Simulation summary

MnRhTiS4 in #8 by r2SCAN meta-GGA → average Bader volume per Mn atom 10.9 Å³, average Bader volume per Rh atom 14.2 Å³, average Bader volume per Ti atom 9.0 Å³, average Bader volume per S atom 21.6 Å³
Sr3ScIn4 in #123 by r2SCAN meta-GGA → elastic modulus c11 51.2 GPa, elastic modulus c12 28.9 GPa, elastic modulus c13 32.2 GPa, elastic modulus c33 51.0 GPa, elastic modulus c44 36.1 GPa, elastic modulus c66 35.7 GPa
Y2PdAu3 in #25 by r2SCAN meta-GGA → density of states at the Fermi level with spin-orbit coupling 0.51 per eV per atom
La2MgGa6 in #164 by r2SCAN meta-GGA → lanthanum electric field gradient (V_zz) -0.01 ×10²¹ V/m², magnesium electric field gradient (V_zz) -0.17 ×10²¹ V/m², Mg quadrupolar asymmetry parameter η_Q 0.00, Mg quadrupolar coupling constant C_Q (absolute value) 0.796 MHz, highest Mg NQR frequency 0.239 MHz, gallium electric field gradient (V_zz) -5.73 ×10²¹ V/m²
MoCr2PtN in #123 by r2SCAN meta-GGA → incompressibility 219 GPa
BaAu2ZnSn in I-4m2 by r2SCAN meta-GGA → reflectivity for light of wavelength 450 nm 65 %, reflectivity for light of wavelength 550 nm 60 %, reflectivity for light of wavelength 633 nm 65 %, reflectivity for light of wavelength 650 nm 66 %
SrPtCuIn5 in #44 by r2SCAN meta-GGA → Fermi-level density of states 0.30 per eV per atom
AgCuSbS4 in #74 by r2SCAN meta-GGA → atomic volume 20.7 Å³/atom